{"compound": "SbNS₂F₆", "space_group": "#12", "method": "rev-vdW-DF2", "theoretical density [g cm⁻³]": 3.08, "E_compound − E_competing phases [meV per atom]": 54}